Calculated properties

In2Ga2AsSb3 in Amm2, neutral As vacancy, 32-atom cell
functional: HSE
calculated E_gap (HOMO-LUMO): 0.000 eV

AgInSeTe in Cc
functional: LAK
effective mass of electrons: 0.09 mₑ

CaCo2SiP in I4mm, no. 107, Fe_Co, 1/10 substitution
functional: HISS
electronic DOS in a window of about ±0.4 eV centered on the Fermi energy: 0.210 states/eV per atom

ordered Hf0.5Ti0.5IrNi2Ge2 in I4mm, no. 107
functional: BLYP
electronic DOS in a window of about ±0.4 eV centered on the Fermi energy: 0.859 states/eV per atom

LiNbO3-type ZnGeO3 in R3c, Bi substituting for Zn, 1 in 8
functional: r²SCAN
a-axis length: 5.108 Å
cell length c: 13.19 Å
⟨d_NN⟩ (dopant site, 3-fold coordination): 2.235 Å
atomic volume change ΔΩ/Ω_0: 4.764 %

Al5N4As in Cm, no. 8, Vac_N^0 (site 1 of 2), supercell of 30 atoms
functional: r²SCAN+SOC
electronic DOS in a window of about ±0.4 eV centered on the Fermi energy: 0.088 states/eV per atom

HfV2SnS8 in Pm, no. 6, 2D slab, 2 monolayers
functional: HISS
remark: doubtful
CBM depth below vacuum: 6.4 eV

β-PbO2 in P42/mnm, Cl substituting for O, 1 in 16
functional: WC
remark: doubtful: it includes the strain energy of another functional's geometry
substitutional energy: 0.2 eV

ScMnRh6 in Pmmm, no. 47, Vac_Sc^0, pure-element reservoirs, 32-atom supercell
functional: r²SCAN
defect formation energy: 4.7 eV

Bi2InO4F in C2/m, no. 12, (010) surface, 5.1 Å slab
functional: vdW-DF-cx
CBM depth below vacuum: 4.0 eV

Ba3Ag2Sn2 in C2/m, no. 12
functional: HSE
electronic DOS in a window of about ±0.2 eV centered on the Fermi energy: 0.486 states/eV per atom

rutile RuO2, (110) surface, 6.3 Å slab
functional: HSE
remark: doubtful: it includes the strain energy of another functional's geometry
γ_surf: 1.6 J/m2

Ti2WRh in P4/mmm, no. 123, (110) surface, 4.4 Å slab
functional: r²SCAN
workfunction: 4.1 eV

La2VRh3As4 in P-4m2, no. 115, Va_La^0, supercell of 30 atoms
functional: r²SCAN
electronic DOS in a window of about ±0.4 eV centered on the Fermi energy: 0.497 states/eV per atom
spin polarisation near the Fermi level: 3.47 %
total spin magnetic moment of the cell: 6.488 μB
maximum site-projected spin moment: 2.196 μB

AuCu2SiS4 in I-42m, no. 121
functional: GGA-PBEsol
calculated band gap: 0.0 eV

RuWO5 in Pmma, no. 51, Ru_W^0, supercell of 28 atoms
functional: MGGAC
electronic DOS in a window of about ±0.4 eV centered on the Fermi energy: 0.327 states/eV per atom